Compound & Space group & Case & Method & Remark & Result \\
\hline
Au2Mg & I4/mmm & - & AM05 & - & electronic density of states near the Fermi level (within about 0.4 eV) 0.307 states/eV per atom \\
tetragonal Al$_{2}$C$_{2}$Ti$_{3}$Y$_{3}$ & P4mm & neutral missing aluminum atom (VAl) (8-fold site), supercell of 30 atoms & vdW-DF & - & electronic density of states near the Fermi level (within about 0.4 eV) 0.831 states/eV per atom \\
tetragonal AlNi$_{6}$Ti & P4/mmm & - & PBE & doubtful & electronic density of states near the Fermi level (within about 0.4 eV) 0.584 states/eV per atom \\
HfNbS4 & P-3m1 & neutral S vacancy (next to 3 Hf), 24-atom cell & optB88-vdW & - & electronic density of states near the Fermi level (within about 0.4 eV) 0.506 states/eV per atom \\
fcc cobalt & - & substitutional ruthenium (RuCo), doped with 6.25% ruthenium & PBE & - & electronic density of states near the Fermi level (within about 0.4 eV) 1.213 states/eV per atom; spin polarization near the Fermi level -53.70 %; total magnetization of the cell 26.43 Bohr magnetons; largest local magnetic moment (spin contribution) 1.845 Bohr magnetons \\
trigonal HfMoS$_{3}$Te & P3m1 & - & LDA & doubtful & electronic density of states near the Fermi level (within about 0.4 eV) 0.248 states/eV per atom \\
C15 yttrium dialuminide & - & lutetium-on-yttrium substitution (LuY), 1 of 8 replaced & r2SCAN+SOC & doubtful & electronic density of states near the Fermi level (within about 0.4 eV) 0.452 states/eV per atom \\
orthorhombic Al$_{6}$NiRh$_{3}$Ru$_{2}$ & Pmmm & - & optB86b-vdW & - & electronic density of states near the Fermi level (within about 0.4 eV) 0.319 states/eV per atom \\
hexagonal Fe$_{6}$Ge$_{5}$SiZr & P$\bar{6}$m2 & - & PBEsol & - & electronic density of states near the Fermi level (within about 0.4 eV) 0.962 states/eV per atom; spin polarization near the Fermi level -39.39 %; largest local magnetic moment (spin contribution) 1.336 Bohr magnetons; ΔE$_{mix}$ vs. P6/mmm ZrFe$_{6}$Ge$_{6}$ and P6/mmm ZrFe$_{6}$Si$_{6}$ -8.823 meV atom⁻¹ \\
C54 titanium digermanide & Fddd & - & optB88-vdW & - & electronic density of states near the Fermi level (within about 0.4 eV) 0.391 states/eV per atom \\
C15 CaNi$_{2}$ & Fd$\bar{3}$m & manganese-on-nickel substitution (MnNi), doped with 25% manganese & RPBE & - & electronic density of states near the Fermi level (within about 0.4 eV) 0.615 states/eV per atom; spin polarization near the Fermi level -14.72 %; total magnetization of the cell 4.001 Bohr magnetons; largest local magnetic moment (spin contribution) 3.314 Bohr magnetons \\
C11b tungsten disilicide & - & neutral nitrogen interstitial (N$_{\mathrm{i}}$), biaxially strained by -1.2% in the (001) plane, cell of 27 atoms & PBEsol & - & electronic density of states near the Fermi level (within about 0.4 eV) 0.152 states/eV per atom \\
orthorhombic Si$_{8}$TaTiV$_{2}$ & C222 & - & PBE & - & electronic density of states near the Fermi level (within about 0.4 eV) 0.399 states/eV per atom; ΔE$_{mix}$ vs. F222 TiVSi$_{4}$ and F222 TaVSi$_{4}$ -0.419 meV atom⁻¹ \\
CuHg3S4 & Pmm2 & - & PBEsol & - & electronic density of states near the Fermi level (within about 0.4 eV) 0.373 states/eV per atom \\
bcc indium & - & substitutional silver (AgIn), 1 of 32 replaced & PBEsol & doubtful & electronic density of states near the Fermi level (within about 0.4 eV) 0.472 states/eV per atom \\
hexagonal SSeV & P6$_{3}$mc & - & PBE+D3(BJ) & - & electronic density of states near the Fermi level (within about 0.4 eV) 0.644 states/eV per atom \\
211 MAX phase AlCTi$_{2}$ & - & neutral aluminum-on-carbon antisite (AlC), supercell of 32 atoms & PBE & - & electronic density of states near the Fermi level (within about 0.4 eV) 0.490 states/eV per atom \\
hexagonal Co$_{6}$MgP$_{4}$ & P$\bar{6}$m2 & - & r²SCAN & - & electronic density of states near the Fermi level (within about 0.4 eV) 0.543 states/eV per atom \\
trigonal MoS$_{3}$SeTa & P3m1 & arsenic-on-sulfur substitution (AsS) (site 3 of 3), doped with 8.33% arsenic & r2SCAN+rVV10 & doubtful: the average over energy may be far from the value at the Fermi level itself, and can even change the other way & electronic density of states near the Fermi level (within about 0.4 eV) 0.352 states/eV per atom \\
trigonal MoS$_{3}$TaTe & P3m1 & bromine-on-sulfur substitution (BrS) (site 3 of 3), 1 of 12 replaced & RPBE & - & electronic density of states near the Fermi level (within about 0.4 eV) 0.268 states/eV per atom \\
A15 trivanadium silicide & Pm$\bar{3}$n & - & PBEsol & - & electronic density of states near the Fermi level (within about 0.4 eV) 1.247 states/eV per atom \\
monoclinic PdPt$_{3}$Si$_{4}$ & Pm & nickel-on-platinum substitution (NiPt) (site 2 of 3), 1 of 12 replaced & r²SCAN & - & electronic density of states near the Fermi level (within about 0.4 eV) 0.249 states/eV per atom \\
orthorhombic Rh$_{3}$Te$_{2}$ & Cmcm & bromine-on-tellurium substitution (BrTe) (7-fold site), doped with 25% bromine & PBE & - & electronic density of states near the Fermi level (within about 0.4 eV) 0.717 states/eV per atom \\
monoclinic Al$_{5}$In & P2/m & - & r²SCAN & - & electronic density of states near the Fermi level (within about 0.4 eV) 0.353 states/eV per atom \\
trigonal HfN$_{3}$TiZr & P3m1 & neutral titanium-on-hafnium antisite (TiHf), supercell of 24 atoms & r2SCAN+SOC & - & electronic density of states near the Fermi level (within about 0.4 eV) 0.362 states/eV per atom \\
tetragonal Ge$_{6}$Si$_{5}$Ta & P$\bar{4}$m2 & neutral native tantalum interstitial (Ta$_{\mathrm{i}}$), supercell of 24 atoms & PBE & - & electronic density of states near the Fermi level (within about 0.4 eV) 0.369 states/eV per atom \\
cubic Cu$_{4}$TiW & F$\bar{4}$3m & tantalum-on-tungsten substitution (TaW), doped with 25% tantalum & PBE & - & electronic density of states near the Fermi level (within about 0.4 eV) 1.082 states/eV per atom; spin polarization near the Fermi level -8.59 %; total magnetization of the cell 7.879 Bohr magnetons; largest local magnetic moment (spin contribution) 0.760 Bohr magnetons \\
Zr2Mo3WN6 & Cm & - & r²SCAN & - & electronic density of states near the Fermi level (within about 0.4 eV) 0.283 states/eV per atom; ΔE$_{mix}$ vs. Cmc21 ZrMo$_{2}$N$_{3}$ and Cmc21 ZrW$_{2}$N$_{3}$ -1.383 meV atom⁻¹ \\
CsOs2O6 & I41/amd & - & revTPSS & doubtful: the average over energy may be far from the value at the Fermi level itself, and can even change the other way & electronic density of states near the Fermi level (within about 0.4 eV) 0.607 states/eV per atom \\
monoclinic Al$_{2}$Cu$_{3}$Pt$_{5}$ & C2/m & zinc-on-platinum substitution (ZnPt) (next to 2 Al, 4 Cu and 6 Pt), doped with 6.67% zinc & r2SCAN+SOC & - & electronic density of states near the Fermi level (within about 0.4 eV) 0.457 states/eV per atom \\
rhombohedral AsGa$_{2}$In$_{2}$Sb$_{3}$ & R3m & zinc-on-indium substitution (ZnIn) (site 2 of 2), 1 of 8 replaced & PBE & - & electronic density of states near the Fermi level (within about 0.4 eV) 0.139 states/eV per atom \\
jacutingaite HgPt$_{2}$Se$_{3}$ & - & neutral missing mercury atom (VHg), supercell of 36 atoms & r²SCAN & - & electronic density of states near the Fermi level (within about 0.4 eV) 0.174 states/eV per atom \\